DFT results

Ta₂Cu (#123) / r2SCAN+rVV10 / energy of formation: 0.7 eV/atom
Al₄P₂AsSb (#8) / DFT-PBEsol / energy of formation: -0.4 eV/atom
TaMoSe₃Te (#156) / DFT-PBE (remark: doubtful: it includes the strain energy of another functional's geometry) / energy of formation: -0.6 eV/atom
RuNiSi4 (P4/mmm) / DFT-PBEsol / energy of formation: -0.4 eV/atom